Simulation summary

CHGNet 0.3.0 (machine-learned potential) run on In2VAsO8 in #82 finished: shear modulus (Hill average) = 32.86 GPa, Young's modulus (Hill average) = 90.56 GPa, elastic constant C11 = 223.8 GPa, elastic constant C12 = 124.7 GPa, elastic constant C13 = 89.93 GPa, elastic constant C33 = 126.6 GPa
PET-OMAD-S (machine-learned potential) run on AuCuBr6 in #147 finished: shear modulus (Hill average) = 7.00 GPa, Young's modulus (Hill average) = 18.90 GPa, highest zone-centre vibration of the computed cell = 206.7 cm⁻¹, energy relative to the R-3 order = 16.15 meV/atom, Poisson's ratio (Hill average) = 0.350, longitudinal speed of sound in a polycrystal = 2.272 km/s
MACE-MPA-0 (machine-learned potential) run on BaGe7P12 in R-3 finished: shear modulus (Hill average) = 24.98 GPa, Young's modulus (Hill average) = 63.96 GPa, elastic constant C11 = 91.56 GPa, elastic constant C12 = 33.91 GPa, elastic constant C13 = 25.87 GPa, elastic constant C33 = 83.32 GPa
PET-MAD-S 1.6 (machine-learned potential) run on K6Na6BiAs3 in Cm finished: shear modulus (Hill average) = 10.37 GPa, Young's modulus (Hill average) = 25.69 GPa, Poisson's ratio (Hill average) = 0.239, longitudinal speed of sound in a polycrystal = 3.408 km/s, transverse speed of sound in a polycrystal = 1.997 km/s, elastic Debye temperature = 207.2 K
PET-OMat-S (machine-learned potential) run on WRu3 in #44 finished: shear modulus (Hill average) = 125.2 GPa, Young's modulus (Hill average) = 325.9 GPa, Poisson's ratio (Hill average) = 0.302, longitudinal speed of sound in a polycrystal = 5.599 km/s, transverse speed of sound in a polycrystal = 2.983 km/s, elastic Debye temperature = 408.1 K
PET-OMat-S (machine-learned potential) run on PuTl3 in #221 finished: shear modulus (Hill average) = 19.91 GPa, Young's modulus (Hill average) = 51.23 GPa, highest zone-centre vibration of the computed cell = 94.09 cm⁻¹, Poisson's ratio (Hill average) = 0.287, longitudinal speed of sound in a polycrystal = 2.279 km/s, transverse speed of sound in a polycrystal = 1.246 km/s
DFT-r2SCAN run on CdMg5Se6 in #156 finished: shear modulus (Hill average) = 17.40 GPa, Young's modulus (Hill average) = 46.84 GPa, elastic constant C11 = 79.36 GPa, elastic constant C12 = 38.80 GPa, elastic constant C13 = 33.48 GPa
DFT (LDA) run on KVSe2 in #194, in the KNbSe2 lattice finished: shear modulus (Hill average) = 35.88 GPa, Young's modulus (Hill average) = 86.16 GPa, elastic constant C11 = 95.91 GPa, elastic constant C12 = 29.20 GPa, elastic constant C13 = 16.99 GPa
MEAM (force field) run on hcp Ni in #194 finished: shear modulus (Hill average) = 94.71 GPa, Young's modulus (Hill average) = 243.1 GPa, elastic constant C11 = 335.0 GPa, elastic constant C12 = 139.3 GPa, elastic constant C13 = 92.13 GPa, elastic constant C33 = 367.1 GPa; vs observed: Ni (Fm-3m): shear modulus 80 GPa, Young's modulus 206 GPa (293 K)
DFT-PBEsol run on KRb5Au2Br4 in #12 finished: shear modulus (Hill average) = 6.38 GPa, Young's modulus (Hill average) = 16.47 GPa, Poisson's ratio (Hill average) = 0.290, longitudinal speed of sound in a polycrystal = 2.285 km/s, transverse speed of sound in a polycrystal = 1.243 km/s
MACE-MPA-0 (machine-learned potential) run on NbCuAl in #74 finished: shear modulus (Hill average) = 79.54 GPa, Young's modulus (Hill average) = 199.7 GPa, Poisson's ratio (Hill average) = 0.255, longitudinal speed of sound in a polycrystal = 5.924 km/s, transverse speed of sound in a polycrystal = 3.396 km/s, elastic Debye temperature = 458.3 K
SevenNet-0 (machine-learned potential) run on Zr2AlC MAX phase in P63/mmc finished: shear modulus (Hill average) = 45.41 GPa, Young's modulus (Hill average) = 121.1 GPa, elastic constant C11 = 169.6 GPa, elastic constant C12 = 80.73 GPa, elastic constant C13 = 99.11 GPa, elastic constant C33 = 198.3 GPa
PET-OMAD-S (machine-learned potential) run on ordered Hg0.5Zn0.5Se in #26 finished: shear modulus (Hill average) = 18.95 GPa, Young's modulus (Hill average) = 51.04 GPa, Poisson's ratio (Hill average) = 0.347, longitudinal speed of sound in a polycrystal = 3.410 km/s, transverse speed of sound in a polycrystal = 1.652 km/s, elastic Debye temperature = 188.2 K
PET-MAD-S 1.6 (machine-learned potential) run on ScHfPb in #129 finished: shear modulus (Hill average) = 35.11 GPa, Young's modulus (Hill average) = 90.81 GPa, elastic constant C11 = 112.9 GPa, elastic constant C12 = 69.82 GPa, elastic constant C13 = 34.61 GPa, elastic constant C33 = 155.0 GPa
PET-OMat-S (machine-learned potential) run on Hf2PtNiSi2 in #160 finished: shear modulus (Hill average) = 80.20 GPa, Young's modulus (Hill average) = 205.6 GPa, elastic constant C11 = 264.7 GPa, elastic constant C12 = 110.1 GPa, elastic constant C13 = 97.90 GPa, elastic constant C33 = 271.5 GPa
MACE-MPA-0 (machine-learned potential) run on La3Cu2Ge4 in #12 finished: shear modulus (Hill average) = 42.77 GPa, Young's modulus (Hill average) = 106.0 GPa, Poisson's ratio (Hill average) = 0.240, longitudinal speed of sound in a polycrystal = 4.304 km/s, transverse speed of sound in a polycrystal = 2.518 km/s, elastic Debye temperature = 293.1 K
PET-MAD-S 1.6 (machine-learned potential) run on La4Pb3 in #148 finished: shear modulus (Hill average) = 19.51 GPa, Young's modulus (Hill average) = 51.28 GPa, elastic constant C11 = 67.96 GPa, elastic constant C12 = 34.25 GPa, elastic constant C13 = 34.65 GPa, elastic constant C33 = 70.83 GPa
PET-MAD-S 1.6 (machine-learned potential) run on TiIrSi in #62 finished: shear modulus (Hill average) = 97.29 GPa, Young's modulus (Hill average) = 249.3 GPa, Poisson's ratio (Hill average) = 0.281, longitudinal speed of sound in a polycrystal = 5.586 km/s, transverse speed of sound in a polycrystal = 3.082 km/s, elastic Debye temperature = 419.4 K
GFN1-xTB (tight binding) run on MgPt8 in #139 finished: shear modulus (Hill average) = 32.31 GPa, Young's modulus (Hill average) = 90.89 GPa, elastic constant C11 = 204.8 GPa, elastic constant C12 = 154.3 GPa, elastic constant C13 = 142.7 GPa, elastic constant C33 = 179.6 GPa
SevenNet-0 (machine-learned potential) run on YbRuSe3 in #62 (remark: doubtful: it relaxed to a cell whose proportions differ from the given one's by over 8%) finished: shear modulus (Hill average) = 26.19 GPa, Young's modulus (Hill average) = 70.85 GPa, Poisson's ratio (Hill average) = 0.353, longitudinal speed of sound in a polycrystal = 3.692 km/s, transverse speed of sound in a polycrystal = 1.761 km/s, elastic Debye temperature = 216.9 K
PET-OMat-S (machine-learned potential) run on Y2ZrCu6 in #191 finished: shear modulus (Hill average) = 18.66 GPa, Young's modulus (Hill average) = 52.09 GPa, elastic constant C11 = 137.8 GPa, elastic constant C12 = 102.4 GPa, elastic constant C13 = 68.39 GPa, elastic constant C33 = 75.74 GPa
PET-OMAD-S (machine-learned potential) run on ordered AlP0.2As0.8 in #166 finished: shear modulus (Hill average) = 37.40 GPa, Young's modulus (Hill average) = 99.09 GPa, elastic constant C11 = 139.5 GPa, elastic constant C12 = 63.13 GPa, elastic constant C13 = 78.16 GPa, elastic constant C33 = 129.7 GPa
r2SCAN+rVV10 run on CaMnCl4 in #10 finished: shear modulus (Hill average) = 11.74 GPa, Young's modulus (Hill average) = 29.80 GPa, largest spin moment on one atom = 4.538 μB, Poisson's ratio (Hill average) = 0.269
DFT-PBEsol run on Hg2Tl4SeS in #10 finished: shear modulus (Hill average) = 9.56 GPa, Young's modulus (Hill average) = 24.86 GPa, Poisson's ratio (Hill average) = 0.300, longitudinal speed of sound in a polycrystal = 1.860 km/s, transverse speed of sound in a polycrystal = 0.994 km/s, elastic Debye temperature = 108.2 K